| formula | space group | functional | result |
|---|---|---|---|
| Co2NpCl8 | C2/c | r2SCAN+U+rVV10 | site moments (Co) 2.67 μB; site moments (Np) -2.88 μB |
| ordered Sr0.875Ca0.125 | P-6m2 | r2SCAN meta-GGA | site moments (Ca) -0.06 μB |
| YZrCu3 | Cmcm | r2SCAN meta-GGA | site moments (Zr) 0.13 μB |
| RbSrPuCl6 | P-31c | r2SCAN+U | site moments (Pu) 4.72 μB |
| RhPd8Zn2 | C2/m | r2SCAN meta-GGA | site moments (Rh) 0.55 μB |
| C14H20MnN2O14 | P-1 | r2SCAN+U+rVV10 | site moments (Mn) 4.29 μB |
| LiCuNiF6 | P42nm | r2SCAN+U | site moments (Cu) 1.19 μB; site moments (Ni) -1.67 μB |
| C23H24Cl2CoN5O2P | P1 | r2SCAN+rVV10 | site moments (Co) 2.46 μB |
| Bi3NiMn2O9 | C2/c | r2SCAN+U | site moments (Ni) 1.63 μB; site moments (Mn) 3.15 μB |
| Ca3EuSb2O | I4mm | r2SCAN+rVV10 | site moments (Eu) 6.83 μB |
| K3Cu2InF9 | C2/m | r2SCAN meta-GGA | site moments (Cu) 0.42 μB |
| NaSrCrO4 | P21/m | r2SCAN+U | site moments (Cr) 0.76 μB |
| Fe2Ni21B6 | Fm-3m | r2SCAN meta-GGA | site moments (Fe) 3.39 μB |
| LiGaCr4Se8 | F-43m | r2SCAN meta-GGA | site moments (Ga) 0.03 μB; site moments (Cr) 2.91 μB |
| Na3EuF7 | Cm | r2SCAN meta-GGA | site moments (Eu) 5.47 μB |
| BiInRuO6 | P-31c | r2SCAN meta-GGA | site moments (Bi) -0.04 μB; site moments (Ru) 1.32 μB; site moments (O) 0.05 μB |